- Ba₅H₂O₂I₄ [Ama2, No. 40]: r²SCAN+rVV10 magnetic moment 0.00 μB/atom
- ThGeTe [I4/mmm]: r²SCAN+D4 magnetic moment 0.00 μB/atom
- LiBiSe2 [R-3m]: HSE06 magnetic moment 0.00 μB/atom
- Hf6Be16B7 [Fm-3m]: r2SCAN magnetic moment 0.00 μB/atom
- BaAuSi [P-6m2, No. 187]: PBEsol magnetic moment 0.00 μB/atom
- WReB [Fmmm, No. 69]: r2SCAN magnetic moment 0.00 μB/atom
- SrLaScO4 [Cmcm]: r2SCAN magnetic moment 0.00 μB/atom
- antiperovskite Sc₃InC: r2SCAN magnetic moment 0.00 μB/atom